Simulation summary

With PBEsol, we obtain for Li₂ZnSiS₂Te₂ (C2) a B_0 of 40 GPa.
Calculations on BeHg₂ZnTe₄ (R3m) with PBEsol yield a B_0 of 46 GPa.